DFT results

## Sr4Cu4Cd (P-3m1)
r2SCAN results
volume per atom: 30 Å3/atom

## Ra2ZnN2 (I4/mmm)
r2SCAN+rVV10, without spin-orbit coupling, averaged at 300 K results
avg. mh*: 0.80 m₀

## BaSrHfGeO6 (Pmmm)
the Bethe-Salpeter equation (on r2SCAN's bands) results
BSE binding energy of the lowest singlet exciton: 0.333 eV
energy offset ΔE of the lowest optically bright exciton from the lowest singlet state: 0.000 meV

## La2Co2I (P63/mmc)
r2SCAN+rVV10 results
remark: the magnetic order is undecided
magnetization M: 0.5 μB/atom

## NaScO2 (Fd-3m)
r2SCAN+rVV10 results
formation energy: -3.2 eV/atom

## LiBeN (Pbcm)
rev-vdW-DF2 results
magnetization M: 0.0 μB/atom

## Ce3BC3 (P4/mmm)
r2SCAN results
formation energy: -0.4 eV/atom

## Tm3ScTe6 (Fdd2)
r2SCAN results
remark: 4f levels left out
calculated direct gap Eg^dir: 0.78 eV

## cesium hexafluoronickelate(IV) (Fm-3m)
HSE06 results
calculated energy gap: 4.5 eV

## Li2PbF4 (I422)
r2SCAN, of the electrons alone, at long wavelengths results
n: 1.642
optical anisotropy Δn: 0.079

## Li2Hg (P6/mmm)
r2SCAN results
integrated solar absorptance A_sol of an optically flat surface: 16 %
LSPR quality factor −ε′/ε″ (λ = 555 nm): 3.27
optical reflectivity at a wavelength of 555 nm: 86 %
light transmittance τv of a layer of thickness 10 nm under daylight illumination: 41 %
polarization-dependent reflectance difference (555 nm): 4 points
intermediate principal plasma energy normalized to the largest: 0.82

## RaBaN2H2 (I41md)
r2SCAN results
formation energy: -0.7 eV/atom

## NaSr3F6 (R-3m)
r2SCAN results
spectral width of the transparent region above the lowest plasmon frequency: 8.68 eV
spectral width of the hyperbolic region: 1.36 eV
C*: 24
CIE L*: 26
a*: 14
CIE 1976 colour parameter b*: -20

## BiSbTe2 (P3m1)
r2SCAN results
formation energy: -0.2 eV/atom

## CaTl2Pb (P4/mmm)
r2SCAN, for the best-conducting or the mean polarisation results
energy of the lowest-lying plasmon mode for the most conducting or the mean polarization: 11.03 eV

## K2MgPdF6 (C2/m), no spin
rev-vdW-DF2 results
density: 3.51 g/cm³

## barium dititanate (C2/m)
r2SCAN+rVV10 results
density: 5.17 g/cm³
energy relative to competing phases: 8 meV/atom
cohesion energy: 6.74 eV/atom
measured: BaTi2O5 (monoclinic, C2): density = 5.2 g/cm³ (single crystal)

## BaTb2MgO5 (Pnma)
r2SCAN, Reuss's bound at 300 K results
BR (300 K, r2SCAN): 130 GPa

## ZrReBe (Pnma)
PBEsol results
volume per atom: 15 Å3/atom

## SrAl4S7 (P63)
r2SCAN results
magnetization M: 0.0 μB/atom

## lutetium(III) bromide (R-3)
DD-r2SCANH with spin-orbit coupling results
offset of the lowest direct gap above the band gap computed with DD-r²SCANH: 0.40 eV

## lead(II) chloride (P-62m)
PET-MAD, harmonic (on a structure that the potential relaxed and DFT didn't) results
wavenumber of the lowest-lying q = 0 optical phonon computed with an ML potential (negative for an unstable mode): -43 cm-1
maximum phonon frequency at Γ from a machine-learned interatomic potential (no NAC): 243 cm-1
lowest vibrational wavenumber among modes that double the unit cell (machine-learned force field, negative when imaginary): -51 cm-1
largest imaginary phonon frequency from a machine-learning potential (given as negative, 0 if none): -51 cm-1
maximum phonon frequency (machine-learning potential): 243 cm-1

## calcium niobium oxynitride (Cc)
the learned potential PET-MAD, at its own relaxed structure and not DFT's results
equilibrium volume predicted by a machine-learned interatomic potential: 12.73 Å3/atom
MLFF-predicted E_form after MLFF relaxation: -2.528 eV/atom
machine-learned force field energy above the hull of competing phases at MLFF-optimised geometries: 23 meV/atom

## La2Ru3Si5 (Ibam)
a learned potential, quasi-harmonic to first order, on a structure that the potential relaxed and DFT didn't results
linear thermal expansion coefficient αc at 300 K calculated with a machine learning interatomic potential: 13.3 ppm/°C